crystal; space group; functional; energy below which phonons contribute half of the electrical resistivity at 77 K [meV]
Al9Co2; P21/c, No. 14; r²SCAN; 21
L10 ZnPt; -; PBEsol + SOC; 11
RhHoGe2; Immm, No. 71; r²SCAN; 10
InRuSc2; P4/mmm, No. 123; r²SCAN; 11
Hf3Ge2; P4/mbm, No. 127; PBEsol + SOC; 12
PtTe; R-3m, No. 166; r²SCAN; 8.2
Sn2Ti6As; P-62m, No. 189; r²SCAN; 13
C15 LaPt2; Fd-3m; PBEsol + SOC; 9.3
IrNiTi; P63/mmc, No. 194; r²SCAN; 17
ThGeSe; I4/mmm; PBEsol + SOC; 7.9
Ta2Nb3Mo2; R-3m; PBEsol + SOC; 17
Mo3Ti3Ge2Si; P-62m, No. 189; r²SCAN; 17
ScZnGe; P63/mmc; r²SCAN; 14
CuIrBa2; R3m, No. 160; r²SCAN; 8.2
C40 NbGe2; -; r²SCAN; 19
Ta2HfC3; Immm, No. 71; r²SCAN; 14
Sc3BiTe2; I4/mmm, No. 139; r²SCAN; 10
TaTiB2; Amm2, No. 38; r²SCAN; 20
BiHf4AsP2; P-6m2, No. 187; PBEsol + SOC; 13
AuTi3C; Pm-3m, No. 221; r²SCAN; 16
ScZr2Ru4Ga; R-3m; r²SCAN; 17
Ti3HfN4; Cmmm, No. 65; r²SCAN; 20
Ga4CuRhSc2; Amm2, No. 38; r²SCAN; 13